Calculated properties

[HSE06] Be2Bi2LiNa (space group P-3m1, #164): calculated band gap = 0.79 eV
[HSE06] MgZrO3 (space group R3c): calculated band gap = 6.46 eV